Simulation summary

At the r²SCAN level, Al₄Ac [I4/mmm, no. 139] shows a bulk modulus of 69 GPa.
According to r²SCAN, Eu2Pd3Ag14 [R-3m] has a bulk modulus of 90 GPa.
According to r²SCAN, Cu₃CaO₄ [Pm3̄n, no. 223] has a shear modulus of 71 GPa and a Young's modulus of 186 GPa.
According to r²SCAN, La2MgHfO6 [P21/c] has a formation energy of -3.6 eV/atom.
At the r²SCAN level, Fe2CoPb [Cmcm] shows a largest atomic moment of 2.93 μB, a magnetisation of 1.45 T, a size of the spin polarisation at Fermi level of 24 % and a lead of parallel spins over the best other order of 45 meV per magnetic atom.
According to r²SCAN, the (100) face of ThCr2Si2-type Co₂ScSi₂ has an adsorption energy of whole CH4 in r2SCAN of -0.18 eV.
At the r²SCAN+rVV10 level, the (0001) face of InSbO₃ [R3̄, no. 148] shows a semilocal ionisation energy of 5.73 eV and a semilocal electron affinity of 2.42 eV.
According to PBEsol, ZrGe₇O₁₆ [C2, no. 5] has a density of 3.63 g/cm³ and an energy above competing phases of 134 meV/atom.
At the HSE06 level, ZrBaSe₃ [Pnma, no. 62] shows a calculated band gap of 0.9 eV.
According to HSE06+D3, NaLiCdSiSe4 [Pc] has a volume of 25 Å³/atom.
At the r²SCAN level, Li2Sr2Mg2SiTe3 [Pm] shows a bulk modulus of 35 GPa.
At the r²SCAN level, the (001) face of Os₃Ce₂Li [C2/m, no. 12] (same orientation, cut at a different position) shows a surface energy of 1.1 J/m2.